First-principles data

monoclinic zirconium dioxide (space group P21/c, #14), strontium at the zirconium position, net spin 1 μB at charge -1 and 0 μB at charge -2 | r²SCAN (remark: one charge is never the lowest (negative U); the host also self-traps holes; such energies were too low in their lab check) | vertical photoionization energy for hole emission from charge state -1: 1.84 eV
bixbyite indium(III) oxide (space group Ia-3, #206), oxygen-site vacancy next to titanium at the indium position, on the In site with 6 O neighbours at a mean 2.19 Å, net spin 1 μB at charge +2 and 0 μB at charge +1, in a metastable form at charge +1 | HSE (remark: a lower state was found; one charge is never the lowest (negative U); the pair isn't bound at some charges; the host also self-traps holes; such energies were too low in their lab check) | classical (Franck-Condon) emission energy for radiative hole capture at charge +1: 1.98 eV
bare α-quartz SiO2(0001), closed by siloxane bridges, reaction WF6 → WF5* + F* (dissociative adsorption), 1.44 nm² cell | RPBE//r²SCAN+rVV10 (remark: r2SCAN+rVV10 missed its lab check on barriers; may be largely strain) | E(TS) − E(adsorbed reactants): 3.33 eV | E(TS) − E(separated reactants): 3.49 eV | overall activation energy (maximum energy increase from any state to any later state): 3.49 eV
Pt substituting for one Si atom 5.1 Å below the Si-terminated (021) surface of TiSi2 in the C49 structure, axes a < c < b | r²SCAN+rVV10 on rescaled rev-vdW-DF2 geometries (remark: the same calculation in rev-vdW-DF2 missed its lab check on pure metals; the real surface would probably be partly covered by its own adatoms) | reaction energy ΔE for host + Pt(s) → Pt-substituted host + Si(s): -0.30 eV
H2S oxidative addition at the (acac)Rh fragment to form (acac)RhH(SH) in the gas phase, acac: acetylacetonate | CCSD(T)//ωB97X-D3(BJ) (remark: the same calculation in ωB97M-V missed its lab check on transition metals' reaction enthalpies; a ground state's spin is unsure) | 298 K reaction enthalpy: -166.7 kJ/mol
monoclinic hafnia (space group P21/c, #14), tantalum at the hafnium position next to carbon at the oxygen position, charge +2, spin 1/2, on the O site with 3 Hf at a mean 2.08 Å, about C1 symmetry, nucleus: O with 1 C at 1.44 Å, 1 Ta at 2.19 Å and 2 Hf at 2.22 to 2.23 Å, 1.44 Å from the atom with the most spin | HSE | ¹⁷O Fermi contact term: -10.1 MHz | axial component of the ¹⁷O hyperfine tensor, (A∥ − A_iso)/2: -11.9 MHz | ¹⁷O quadrupole coupling constant: -6.85 MHz | asymmetry of the EFG tensor: 0.22 | Voronoi atomic spin population ρ: 0.072 electrons | s-projected spin magnetization within the atom's PAW sphere: 0.001 electrons
a-GaZnO (Ga:Zn = 5:1), O atom (bonded to 2 Ga and 1 Zn; 3.27 Å from the defect) at interstitial H (charge +1; as a hydroxyl; nearest metals Ga at 2.4 Å, Ga at 2.5 Å, Ga at 2.5 Å, Zn at 3.0 Å and Ga at 3.1 Å) | LAK on r²SCAN geometries (remark: such values missed their lab check; a learned potential made the glass) | ¹⁷O NMR quadrupolar coupling parameter C_Q: -4.24 MHz
reaction Ru(tmm)(CO)3* → Ru(tmm)(CO)2* + CO* on Ru(10-15) precovered with 2.4 tmm per nm², 1.69 nm² cell, tmm: trimethylenemethane | harmonic transition-state theory on r²SCAN+rVV10//rev-vdW-DF2 (remark: the same calculation in rev-vdW-DF2 missed its lab check on clean surfaces' barriers; a ligand is bound by another atom than usual; may be too fast, as any rise to the separated fragments isn't counted) | lg(k_fwd/s⁻¹) at 200 °C: 12.5 | lg(k_fwd/s⁻¹) at 300 °C: 12.6 | lg(k_fwd/s⁻¹) at 400 °C: 12.6
a-InZnO (In:Zn = 2:1), O atom (neighbours Zn at 1.97 Å (which has 4 O), Zn at 2.08 Å (4 O), In at 2.12 Å (5 O), In at 2.23 Å (6 O)), defect-free, quenched sample 6, 1 eV broadening, energy scale calibrated to ZnO's measured peak | LAK with a full core hole on r²SCAN geometries (remark: such values missed their lab check; a learned potential made the glass) | O K-edge absorption threshold (taken at a cross-section of 0.25 Mb): 531.61 eV | O K-edge XAS centroid (528–548 eV): 538.45 eV | X-ray absorption peak energy Ep (O K edge, 1st of 3 peaks): 533.8 eV | O K-edge photoabsorption peak location (no. 2 of 3): 536.3 eV | energy of the 3rd of 3 peaks in the O K-edge XAS spectrum: 546.2 eV
wurtzite ZnO(10-10) fluorinated to 11.9 F/nm², surface Zn atom (bonded to 3 F and O, and to F of the adsorbate; 1.2 Å below the adsorbate-free surface's top heavy atom) beside reacted NF3 (split into NO (with O from the slab, with no bond to the surface) and 3 × F (on Zn)), coverage 0.75 per nm² | PBEsol ΔSCF on r²SCAN+rVV10 geometries (remark: its lab check passed, but had no case like this; the surface is metastable, as it has a lower form; its calibration, in a metal, may not carry over; other products may be lower) | Zn 2p3/2 binding energy (referenced to the vacuum level of the adsorbate-free surface, calibrated to one measured line): 1028.23 eV
3C-SiC (space group F-43m), B on Si's site next to C on Si's site, 3C polytype, charge 0, Cs symmetry, local vibrational mode: the 3rd highest of 6, mostly of atoms other than the defect's C and B, in a phonon gap | r²SCAN (remark: its lab check passed, but had no case like this) | Δω_harm (¹¹B→¹⁰B at defect B): 1.3 cm^-1
boron diffusion along the Σ=13 (431)[-111] symmetric tilt boundary of body-centred cubic Mo | RPBE (remark: the same calculation in r2SCAN missed its lab check) | Arrhenius activation energy for diffusion along [-111], including any point-defect formation term: 0.80 eV | Arrhenius activation energy for diffusion along [2-57], including any point-defect formation term: 2.47 eV | change in diffusion activation energy from bulk to boundary (direction of lowest activation energy): -0.40 eV | activation energy of the triple product sδD_gb minus that of bulk diffusion (easiest direction): -2.75 eV
clean 2×1-reconstructed Si(001) surface, band of the scissor of BH2 bonded to Si (one mode per cell) at the reacting site after the step BH3(g) → BH2* + H* (at the two atoms of one dimer (bare Si and bare Si)), 2.4 nm² cell | r²SCAN+rVV10 (remark: not checked against measurements; the product may have lower forms) | per-cell infrared absorption intensity for light polarized normal to the surface: 13 km/mol
purple gold (AuAl2) (space group Fm-3m, #225), fluorite-type structure, in shear on (111) along [11-2], other stresses relaxed | r²SCAN (remark: past the first instability in r2SCAN) | ε⊥ (normal to the slip plane) at shear strain γ = 21%: -2.2 % | ε⊥ (normal to the slip plane) at shear strain γ = 24.5%: -2.8 % | ε⊥ (normal to the slip plane) at shear strain γ = 28%: -2.8 % | ε⊥ (normal to the slip plane) at shear strain γ = 31.5%: -2.2 %
wurtzite AlN (space group P63mc), B on Al's site next to Be on Al's site, charge 0, spin 1/2, about C1 symmetry, nucleus: Al with 4 N at 1.86 to 1.96 Å, 1.96 Å from the atom with the most spin | DD-PBE0 on HSE06 geometries (remark: the isotropic part lacks core polarization) | isotropic ²⁷Al HFCC: -23.7 MHz | b(²⁷Al) = (A∥ − A_iso)/2: 1.01 MHz
α-Al2O3 (space group R-3c), interstitial Mo, charge +1, spin 1/2, about Ci symmetry, nucleus: Mo with 6 O at 2.12 to 2.14 Å and 2 Al at 2.26 Å, part of the defect and with the most spin | PBEsol on HSE06 geometries | Voronoi atomic spin population ρ: 0.724 electrons
a-InGaO (In:Ga = 1:5), Ga atom (bonded to 5 O; to 4 O without the defect; 3.64 Å from the defect) at an O vacancy (charge +2; the missing O was bonded to 3 Ga; nearest metals Ga at 1.8 Å, Ga at 1.9 Å, Ga at 3.3 Å, Ga at 3.5 Å and Ga at 3.6 Å) | HSE06 on r²SCAN geometries (remark: such values missed their lab check; a learned potential made the glass; includes a lasting rearrangement of the glass) | quadrupole interaction constant C_Q of the ⁷¹Ga nucleus: 12.2 MHz
zircon (ZrSiO4), rhenium at the zirconium position | r²SCAN with HSE06 band edges | most positive stable charge: 3 e
a-InGaZnO4 model prepared by cooling at 3 K/ps, In atom (bonded to 6 O; 3.53 Å from the defect) at an O vacancy (charge +2; the missing O was bonded to 2 In and 1 Ga; nearest metals In at 2.0 Å, Ga at 2.1 Å, Ga at 2.5 Å, In at 2.7 Å and Ga at 3.3 Å) | HSE06 on r²SCAN geometries (remark: such values missed their lab check, which had only other elements; a learned potential made the glass) | indium-115 quadrupolar coupling C_Q: -116 MHz
HZO (HfZrO4) (space group Pc, #7), tungsten at the hafnium position, polar orthorhombic phase, Hf and Zr in alternate (001) planes, charge -2, spin 1, about C1 symmetry, nucleus: O with 2 Zr at 2.12 to 2.24 Å, 1 W at 2.18 Å and 1 Hf at 2.24 Å, 2.18 Å from the atom with the most spin | PBEsol on HSE06 geometries (remark: this charge is never the stable one; the sign means little, as η is near 1) | ¹⁷O quadrupole coupling constant: 1.33 MHz
c-boron nitride, carbon at the nitrogen position next to carbon at the nitrogen position, charge -1, spin 1/2, about C2v symmetry, nucleus: B with 1 C at 1.56 Å and 3 N at 1.57 to 1.58 Å, 1.56 Å from the atom with the most spin, mean of 4 alike | r²SCAN on HSE06 geometries (remark: in a test radical the isotropic part was over 25% off the all-electron value) | isotropic component of the boron-11 hyperfine interaction: -11.9 MHz | ¹¹B anisotropic hyperfine constant b (A∥ = a + 2b): 0.98 MHz
rutile titania, ruthenium at the titanium position, charge -1, spin 1/2, about D2h symmetry, nucleus: Ru with 6 O at 2.00 to 2.05 Å, part of the defect and with the most spin | DD-PBE0 on HSE06 geometries (remark: transition-metal guests' couplings missed their lab check; the orbital term is left out, and may be large) | isotropic HFCC of ¹⁰¹Ru: 67.9 MHz | b(¹⁰¹Ru) [A∥ = a + 2b]: 32.2 MHz
monoclinic (P21/c) Hf0.5Zr0.5O2 with La on 3.12% of the cation sites and H on 1.56% of the anion sites, stress-free, one quasi-random Zr16Hf15LaO63H cell | r²SCAN+rVV10 | theoretical density: 7.850 g/cc | effective phonon frequency of the polar modes: 345 cm^-1
rhodium metal (Rh) (space group Fm-3m, #225), cleavage along a (111) plane doped with Sb at Rh sites, 4.0 Sb per nm² or 1 per 4 primitive cells of the plane, neutral cell, cut between atomic planes 2.19 Å apart | PBEsol on rescaled r²SCAN geometries (remark: not checked against measurements) | relaxed cleavage energy (sum over both faces): 3.88 J/m2